First-principles data

HSE06 + one-dimensional multiphonon theory run on m-HfO2, carbon-for-oxygen substitution next to a silicon-for-hafnium substitution (C_O–Si_Hf), O site, CN = 4 (Hf), d_avg = 2.20 Å, M = 1 μB (q = -1), 0 μB (q = -2) (remark: one charge is never the lowest (negative U); such values missed their lab check badly, and real capture can be far faster) finished: direct NMP electron capture cross section, 300 K, charge state -1 = 1.1e-20 cm², direct NMP electron capture cross section, 150 K, charge state -1 = 4.2e-22 cm², direct NMP electron capture cross section, 450 K, charge state -1 = 1.1e-19 cm², direct multiphonon electron capture coefficient at room temperature for the defect in charge state -1 = 1e-13 cm³/s, Ea of the electron capture cross section around 300 K, defect initially in charge state -1 = 0.14 eV
HSE06 + one-dimensional multiphonon theory run on 4H-SiC (P63mc), C on Si's site next to Mg on Si's site, on the quasi-cubic site of Si and the quasi-cubic site of Si, net spin 1 μB at charge -1 and 0 μB at charge -2 (remark: from an extrapolated curve; other routes probably dominate; such values missed their lab check badly, and real capture can be far faster) finished: σp(T = 300 K) for direct multiphonon capture of a hole at a defect of charge -2 = 1.3e-17 cm², σp(T = 150 K) for direct multiphonon capture of a hole at a defect of charge -2 = 1.8e-17 cm², σp(T = 450 K) for direct multiphonon capture of a hole at a defect of charge -2 = 1.7e-17 cm², hole capture coefficient Cp at room temperature by direct multiphonon capture, initial charge state -2 = 1.2e-10 cm³/s, Ea(σp) near 300 K, q = -2 before capture = 0.00 eV
r2SCAN + one-dimensional multiphonon theory with HSE06 coupling run on gallium nitride (GaN), scandium-for-gallium substitution next to a nitrogen interstitial (Sc_Ga–N_i), μ_tot(q = +1) = 2 μB, μ_tot(q = 0) = 1 μB (remark: from an extrapolated curve; such values missed their lab check badly, and real capture can be far faster) finished: σp(T = 300 K) for direct multiphonon capture of a hole at a defect of charge 0 = 1.4e-14 cm²
r2SCAN + one-dimensional multiphonon theory with HSE06 coupling run on indium gallium zinc oxide (InGaZnO4) (P2/m, #10), magnesium-for-zinc substitution next to an indium vacancy (Mg_Zn–V_In), ordered-cation cell, In site, coordination number 6 (O), d_avg = 2.19 Å, M = 2 μB (q = -1), M = 1 μB (q = -2) (remark: the same atoms are lower as another defect; from an extrapolated curve; such values missed their lab check badly, and real capture can be far faster) finished: direct NMP electron capture cross section, 300 K, charge state -1 = 1.1e-20 cm²
HSE06 + one-dimensional multiphonon theory run on ordered Hf0.5Zr0.5O2 (Pc, #7), hafnium vacancy (V_Hf), μ_tot(q = -1) = 1 μB, μ_tot(q = -2) = 0 μB (remark: such values missed their lab check badly, and real capture can be far faster) finished: direct NMP electron capture cross section, 300 K, charge state -1 = 1.4e-24 cm², direct NMP electron capture cross section, 450 K, charge state -1 = 5.5e-23 cm², direct multiphonon electron capture coefficient at room temperature for the defect in charge state -1 = 1.2e-17 cm³/s
HSE06 + one-dimensional multiphonon theory run on rutile TiO2 (P4_2/mnm, #136), molybdenum-for-titanium substitution (Mo_Ti), μ_tot(q = +2) = 0 μB, μ_tot(q = +1) = 1 μB (remark: depends on the cell's size; from an extrapolated curve; other routes probably dominate; such values missed their lab check badly, and real capture can be far faster) finished: direct NMP electron capture cross section, 300 K, charge state +2 = 1.1e-15 cm², direct NMP electron capture cross section, 150 K, charge state +2 = 1.9e-15 cm², direct NMP electron capture cross section, 450 K, charge state +2 = 8.2e-16 cm², direct multiphonon electron capture coefficient at room temperature for the defect in charge state +2 = 1.4e-08 cm³/s, Ea of the electron capture cross section around 300 K, defect initially in charge state +2 = -0.02 eV
HSE06 + one-dimensional multiphonon theory run on zinc-blende GaAs (F-43m), Ir on Ga's site, net spin 2 μB at charge 0 and 3 μB at charge -1 (remark: the spin is unsure; from an extrapolated curve; other routes probably dominate; such values missed their lab check badly, and real capture can be far faster) finished: σp(T = 300 K) for direct multiphonon capture of a hole at a defect of charge -1 = 1.3e-24 cm², σp(T = 450 K) for direct multiphonon capture of a hole at a defect of charge -1 = 4.4e-22 cm², hole capture coefficient Cp at room temperature by direct multiphonon capture, initial charge state -1 = 2e-17 cm³/s
DD-r2SCAN + one-dimensional multiphonon theory with HSE06 coupling run on monoclinic ZrO2, niobium-for-zirconium substitution (Nb_Zr), μ_tot(q = 0) = 1 μB, μ_tot(q = -1) = 2 μB (remark: from an extrapolated curve; such values missed their lab check badly, and real capture can be far faster) finished: direct NMP electron capture cross section, 300 K, charge state 0 = 2.4e-15 cm²
DD-r2SCAN + one-dimensional multiphonon theory with HSE06 coupling run on alpha-quartz SiO2 (P3_221, #154), germanium-for-silicon substitution next to a tin-for-silicon substitution (Ge_Si–Sn_Si), μ_tot(q = -1) = 1 μB, μ_tot(q = -2) = 0 μB (remark: the same atoms are lower as another defect; the repulsion is overstated; such values missed their lab check badly, and real capture can be far faster) finished: direct NMP electron capture cross section, 300 K, charge state -1 = 8.6e-19 cm²
HISS + one-dimensional multiphonon theory with HSE06 coupling run on theta-Al2O3 (C2/m), Hf on Al's site, on the Al site with 6 O neighbours at a mean 1.93 Å, net spin 0 μB at charge +1 and 1 μB at charge 0 (remark: near or past the s-wave limit, so it only shows fast capture; such values missed their lab check badly, and real capture can be far faster) finished: direct NMP electron capture cross section, 300 K, charge state +1 = 1e-12 cm²
r2SCAN + one-dimensional multiphonon theory with HSE06 coupling run on hexagonal La2O3 (P-3m1, #164), vanadium-for-lanthanum substitution, μ_tot(q = +3) = 1 μB, μ_tot(q = +2) = 0 μB (remark: one charge would lose its carrier to a band; the host also self-traps holes; from an extrapolated curve; such values missed their lab check badly, and real capture can be far faster) finished: σp(T = 300 K) for direct multiphonon capture of a hole at a defect of charge +2 = 2e-23 cm²
DD-r2SCAN + one-dimensional multiphonon theory with HSE06 coupling run on bixbyite In2O3, magnesium-for-indium substitution (Mg_In), In site surrounded by 6 O atoms averaging 2.19 Å away, m_tot(q = 0) = 1 μB, m_tot(q = -1) = 0 μB, q = -1 not in its ground-state configuration (remark: the same atoms are lower as another defect; such values missed their lab check badly, and real capture can be far faster) finished: direct NMP electron capture cross section, 300 K, charge state 0 = 1.1e-18 cm²